{"formula": "TiNbMoCo", "sg": "Imm2", "case": "(100) surface, 8.0 Å film", "xc": "r2SCAN", "remark": "doubtful: it includes the strain energy of another functional's geometry", "surface formation energy [J m-2]": 2.47}
{"formula": "CaSn2Se3 (010) surface", "sg": "C2/m", "case": "slab thickness = 12.7 Å", "xc": "HISS", "remark": "doubtful: it includes the strain energy of another functional's geometry", "surface formation energy [J m-2]": 0.36}
{"formula": "Hf2PdSi2 (100) surface", "sg": "Immm", "case": "slab thickness = 7.6 Å", "xc": "MS0", "remark": "doubtful: it includes the strain energy of another functional's geometry", "surface formation energy [J m-2]": 2.26}
{"formula": "TiTaCu (100) surface", "sg": "P4/nmm", "case": "slab thickness = 9.5 Å", "xc": "optB88-vdW", "remark": "doubtful: it includes the strain energy of another functional's geometry", "surface formation energy [J m-2]": 2.33}
{"formula": "Ru2Co3 (100) surface", "sg": "C2/m", "case": "slab thickness = 10.9 Å", "xc": "PBEsol", "remark": "doubtful", "surface formation energy [J m-2]": 3.23}
{"formula": "SrPtO3 (110) surface", "sg": "Cmcm", "case": "slab thickness = 9.2 Å", "xc": "r2SCAN", "surface formation energy [J m-2]": 1.59}
{"formula": "RhAl2 (10-10) surface", "sg": "P-62m", "case": "slab thickness = 12.3 Å", "xc": "PET-OMat-S (machine-learned potential)", "surface formation energy [J m-2]": 1.53}
{"formula": "Nb4CrN5 (001) surface", "sg": "I4/m", "case": "slab thickness = 4.3 Å", "xc": "HSE06", "remark": "doubtful: it includes the strain energy of another functional's geometry", "surface formation energy [J m-2]": 1.18}
{"formula": "CuIn2AsS2 (100) surface", "sg": "I-4m2", "case": "slab thickness = 8.1 Å", "xc": "MACE-MPA-0+D3(BJ) (machine-learned potential)", "surface formation energy [J m-2]": 0.61}
{"formula": "Sr2CuP2O8 (001) surface", "sg": "C2/m", "case": "slab thickness = 18.8 Å", "xc": "PBEsol", "remark": "not the ground state", "surface formation energy [J m-2]": 0.38}
{"formula": "WAl (101) surface", "sg": "P4/nmm", "case": "slab thickness = 11.3 Å", "xc": "r2SCAN", "surface formation energy [J m-2]": 2.96}
{"formula": "IrAlF6", "sg": "R-3", "case": "(10-10) surface, 4.3 Å film", "xc": "HSE06", "surface formation energy [J m-2]": 0.73}
{"formula": "baria (BaO)", "sg": "P6_3/mmc", "case": "(10-10) face, slab thickness = 3.9 Å", "xc": "r2SCAN+D3(BJ)-ATM", "surface formation energy [J m-2]": 0.48}
{"formula": "Ba3TcO6 (010) surface", "sg": "C2/m", "case": "slab thickness = 6.0 Å", "xc": "r2SCAN", "surface formation energy [J m-2]": 0.57}
{"formula": "matlockite-type BaFI", "sg": "P4/nmm", "case": "(100) surface, 6.9 Å film", "xc": "PET-OMAD-S (machine-learned potential)", "surface formation energy [J m-2]": 0.35}
{"formula": "B4CO4 (110) surface", "sg": "I-4", "case": "slab thickness = 12.1 Å", "xc": "r2SCAN+D4", "surface formation energy [J m-2]": 1.41}
{"formula": "Mg3IrAu2 (110) surface", "sg": "P4/mmm", "case": "slab thickness = 8.8 Å", "xc": "HSE06", "remark": "doubtful: it includes the strain energy of another functional's geometry", "surface formation energy [J m-2]": 1.27}
{"formula": "Ca6Zn5Ga", "sg": "Cmmm", "case": "(010) surface, 15.3 Å film", "xc": "PBEsol", "surface formation energy [J m-2]": 0.74}
{"formula": "CoPdP (100) surface", "sg": "P4/nmm", "case": "slab thickness = 8.9 Å", "xc": "TM", "remark": "doubtful: it includes the strain energy of another functional's geometry", "surface formation energy [J m-2]": 2.09}
{"formula": "Ti3Ge (001) surface", "sg": "Cmcm", "case": "slab thickness = 9.1 Å", "xc": "WC", "remark": "doubtful: it includes the strain energy of another functional's geometry", "surface formation energy [J m-2]": 2.01}
{"formula": "Mg3ZnIn (100) surface", "sg": "C2/m", "case": "slab thickness = 10.0 Å", "xc": "PBEsol", "surface formation energy [J m-2]": 0.68}
{"formula": "Ti10Sn7 (11-20) surface", "sg": "P-31m", "case": "slab thickness = 8.1 Å", "xc": "HSE06", "remark": "doubtful: it includes the strain energy of another functional's geometry", "surface formation energy [J m-2]": 1.69}
{"formula": "NbVO5 (100) surface", "sg": "P4/nmm", "case": "slab thickness = 16.9 Å", "xc": "optPBE-vdW", "remark": "doubtful: it includes the strain energy of another functional's geometry", "surface formation energy [J m-2]": 0.79}
{"formula": "HfWO4 (100) surface", "sg": "Cmmm", "case": "slab thickness = 10.2 Å", "xc": "SevenNet-0 (machine-learned potential)", "surface formation energy [J m-2]": 1.12}
{"formula": "Ca3ZrPd4", "sg": "P4/mmm", "case": "(110) surface, 9.6 Å film", "xc": "HISS", "remark": "doubtful: it includes the strain energy of another functional's geometry", "surface formation energy [J m-2]": 0.83}
{"formula": "Sc3SnO (100) surface", "sg": "P4/mbm", "case": "slab thickness = 12.3 Å", "xc": "PBEsol", "surface formation energy [J m-2]": 1.36}
{"formula": "Hf4CuZn3", "sg": "P4/mmm", "case": "(110) surface, 11.4 Å film", "xc": "PBEsol", "surface formation energy [J m-2]": 1.95}
{"formula": "Ta6Nb (10-11) surface", "sg": "R-3", "case": "slab thickness = 8.2 Å", "xc": "HSE06", "remark": "doubtful: it includes the strain energy of another functional's geometry", "surface formation energy [J m-2]": 2.84}
{"formula": "MoNi2", "sg": "P6/mmm", "case": "(11-20) surface, 10.1 Å film", "xc": "EAM (force field)", "surface formation energy [J m-2]": 1.72}
{"formula": "Mn2ZrGe2 (100) surface", "sg": "I4/mmm", "case": "slab thickness = 3.8 Å", "xc": "r2SCAN", "surface formation energy [J m-2]": 1.51}
{"formula": "Ti4GaC2S (11-20) surface", "sg": "P-6m2", "case": "slab thickness = 6.2 Å", "xc": "LDA", "remark": "doubtful: it includes the strain energy of another functional's geometry", "surface formation energy [J m-2]": 2.71}
{"formula": "MgLaY (100) surface", "sg": "I4mm", "case": "slab thickness = 7.5 Å", "xc": "HSEsol", "remark": "doubtful: it includes the strain energy of another functional's geometry", "surface formation energy [J m-2]": 0.91}